First-principles data

formula	case	theory	remark	result
single Al_Si defect 3.1 Å beneath the Si-terminated (111) surface of C54-TiSi2	shortest axis a, longest axis c	BEEF-vdW on rescaled rev-vdW-DF2 geometries	the same calculation in rev-vdW-DF2 missed its lab check on pure metals; the clean surface is partly reconstructed	substitutional formation energy E_form (Al supplied by solid aluminum, Si removed to solid silicon) 0.20 eV; segregation energy E_seg with respect to the same type of site at a depth of 4.4 Å (negative if this site is favoured) -0.10 eV
isolated O⁰–Cl⁰ atom pair	most stable electronic state found, E = 0 for the dissociated atoms	scalar-relativistic LDA	not checked against measurements	V(r = 0.35 Å) 901.4 eV; V(r = 0.4 Å) 645.5 eV; V(r = 0.45 Å) 479.5 eV; V(r = 0.5 Å) 367.2 eV; V(r = 0.6 Å) 221.1 eV; V(r = 0.7 Å) 123.5 eV